Task: estimate the GGA-PBEsol result for Y2PdGa2 intermetallic (C2/m, no. 12).
Answer: bulk modulus 89 GPa

Task: estimate the GGA-PBEsol result for Ni6BSn2 (Fm-3m, no. 225).
Answer: bulk modulus 189 GPa

Q: What does PET-OMat-S (machine-learned potential) give for Ca5Zn4Ga intermetallic (P4/mmm, no. 123)?
A: The bulk modulus is 32 GPa.

Q: What does PET-OMat-S (machine-learned potential) give for ordered Cd0.2Hg0.4Zn0.4S (Cm, no. 8)?
A: The bulk modulus is 57 GPa.